Calculated properties

antipolar orthorhombic Pbca ZrO2 with a germanium cation fraction of 6.25%, epitaxial constraint: polar phase (001), biaxial strain +3%, orientation of lowest energy for this phase, 1 SQS, Zr30Ge2O64 / LDA (remark: not checked against measurements) / calculated band gap (counting any defect levels): 3.08 eV
amorphous indium zinc oxide with an atomic In:Zn ratio of 2:1, O atom (bonded to 2 In and 2 Zn; to 3 In and 1 Zn without the defect; 3.01 Å from the defect) at an O vacancy holding one H (charge -1; as H on metal; the missing O was bonded to 3 In and 1 Zn; nearest metals In at 1.8 Å, In at 2.0 Å, Zn at 2.1 Å, In at 3.2 Å and In at 3.4 Å) / r2SCAN (remark: such values missed their lab check; a learned potential made the glass; it may ionize in a larger cell; metals trap two of the electrons, and in HSE06 such forms are almost never as stable as charge +1; includes a lasting rearrangement of the glass) / quadrupole coupling C_Q of ¹⁷O: 3.53 MHz / field-gradient asymmetry η: 0.69
bare Mo(110) surface, reaction [C4H10O3P]* + Mo(CO)6 → [C4H10O3P]Mo(CO)5* + CO at a full inhibitor layer of butylphosphonic acid (bound by BuPO3H2 → PC4H10O3* + ½ H2; 5.9 per nm²), in-plane cell area 1.54 nm², pressure of the gas 10 Pa / transition-state theory on r²SCAN+rVV10 (remark: not checked against measurements; from a constrained structure, not a true saddle; the final products' energy is unknown; with estimated vibrations) / log10 of the net rate per site in s⁻¹, ignoring competing reactions (150 °C): -73.4 / log10 of the net rate per site in s⁻¹, ignoring competing reactions (250 °C): -60.1 / log10 of the net rate per site in s⁻¹, ignoring competing reactions (350 °C): -51.0
bare amorphous InGaZnO4 substrate, C atom (bonded to 2 H, N and C) of intact adsorbed (3-dimethylaminopropyl)dimethylindium, surface coverage 0.86 nm⁻² / r²SCAN on r²SCAN+rVV10 geometries (remark: one small patch, and a learned potential made the glass; partly dissociated, with a bond stretched by over 18%; at best metastable, as a reacted form is lower) / Bader charge of C (ground state): 0.34 e / Bader charge of C (with the core hole, counting its charge): -0.74 e / adsorbate's gain of Bader electrons with the core hole (which overstates the charge transfer): 0.15